Calculated properties

| formula | symmetry | case | functional | remark | result |
|---|---|---|---|---|---|
| GaN | P63mc | interstitial Na at the threading edge (a-type) dislocation, Burgers vector 1/3⟨11-20⟩, line along [0001], glide plane (1-100), core structure: 5/7 ring, one defect per 10.4 Å of line | DFT-r2SCAN | this method missed its lab check in Si | dislocation binding energy of the defect with charge +1, positive if attractive 3.33 eV |
| wurtzite AlN | P63mc | Ge on Al's site next to Li on Al's site, charge +1, spin 1, about C1 symmetry, nucleus: Al with 4 N at 1.87 to 1.90 Å, 4.62 Å from the atom with the most spin | DFT-HSE06 | the ground state is unsure | ²⁷Al quadrupolar coupling constant 5.10 MHz; asymmetry of the EFG tensor 0.47; ∫(ρ↑ − ρ↓) dV over the atom's Voronoi cell -0.004 electrons; s-orbital spin population in the atom's PAW sphere -0.003 electrons; site-projected net spin of p character (PAW sphere) -0.005 electrons; d-orbital spin population in the atom's PAW sphere 0.003 electrons |
| Be-doped 3C-SiC (F-43m) with 3.12% of the C sites substituted (1.5×10²¹ cm⁻³) | - | ordered doping, neutral -42m-symmetry centers, lattice parameters constrained to undoped r2SCAN values, excluding spin-orbit coupling | DFT-r2SCAN | not checked against measurements; another form is close in energy, and other methods may prefer it; the valence band edge is ill-defined | calculated average energy above Ev of the dopant-induced gap band in the majority-spin channel 0.50 eV; calculated onset of the in-gap majority-spin impurity band (VBM set to zero) 0.07 eV; calculated upper limit of the majority-spin band of impurity gap states above the valence-band maximum (VBM) 0.79 eV; degree of filling of the spin-majority impurity band in the forbidden gap 100 %; Be character of the majority-spin in-gap impurity band 24 %; weight of the majority-spin in-gap impurity band on the neighbors of Be 26 % |
| amorphous Ga-Zn oxide (Ga:Zn = 1:5) | - | Zn atom (bonded to 4 O; 2.73 Å from the defect) at interstitial H (charge +1; as a hydroxyl; nearest metals Zn at 2.4 Å, Zn at 2.4 Å, Zn at 2.5 Å, Zn at 2.5 Å and Zn at 2.7 Å) | DFT-r2SCAN | not checked against measurements; a learned potential made the glass; without the cell's charged background, about 0.2 eV higher per unit of positive charge; with the core hole its sign may differ | initial-state ΔBE(Zn 1s) vs. the Zn mean in the defect-free film -0.13 eV; ΔEB(Zn 1s, initial state) with respect to the same site in the defect-free cell 0.14 eV |
| defect complex of an oxygen vacancy and an added sulfur atom near the a-Al2O3/a-In3GaZn2O8 heterointerface | - | 0.4 Å into the a-In3GaZn2O8 from interface 1 | HISS | one site in one model; a lower structure may be missing; the passivant doesn't stay bonded at the defect; includes a wider rearrangement of the stack; an unsure charge correction; its depth differs with its charge; not checked against measurements | passivation energy ΔE_pass relative to solid orthorhombic S8 (negative = exothermic), EF at midgap of amorphous In3GaZn2O8 -2.99 eV; ΔE for passivation by H2S with H2 released, negative if exothermic, EF at mid-gap of a-In3GaZn2O8 -2.50 eV |
| parallel-plate capacitor of wurtzite-type Al0.67Sc0.33N(0001) with both Mo(110) plates grounded | - | 8 cation planes thick, ordered alloy with zigzag chains of the rarer cation, bcc Mo strained to fit the film, abrupt single-domain model, polarized from bottom to top, with one N vacancy in the layer of cation plane 5 from the bottom, one per 83 Å², neutral cell | PBEsol on r2SCAN+rVV10 geometries | not checked against measurements | E_f(vacancy) (vs. N2 at 0 K, uncorrected) 4.29 eV |
| hydroxylated monoclinic ZrO2(-111), with 4.5 bridging OH per nm² | - | reaction O-H* + Zr(NEt2)4 → O-Zr(NEt2)3* + HNEt2 (first ligand exchange), 1.33 nm² cell | transition-state theory on r2SCAN+rVV10 | this method missed its lab check on barriers; a barrierless path may exist | log10 of the first-order rate constant in s⁻¹ for barrier crossing from the adsorbed state at 100 °C 11.3; log10 of the first-order rate constant in s⁻¹ for barrier crossing from the adsorbed state at 200 °C 11.6; log10 of the first-order rate constant in s⁻¹ for barrier crossing from the adsorbed state at 300 °C 11.8; log10 of the first-order rate constant in s⁻¹ for barrier crossing from the adsorbed state at 400 °C 11.9 |
| AP-bilayer AlSe of the GaSe type in AbbA BaaB stacking | - | stacking sequence read from the bottom up, capital letters denote anions | HSE06 on r2SCAN+rVV10 geometries | not checked against measurements | E_VBM − E_vac (top-side vacuum, k at 0.21 of Γ→K) -6.102 eV; fraction of the VBM probability density in layer 1 from the bottom 50 %; fraction of the VBM probability density in layer 2 from the bottom 50 %; EC(M) − E_vac,top -3.814 eV; CBM weight on layer 1 from the bottom 50 %; CBM weight on layer 2 from the bottom 50 % |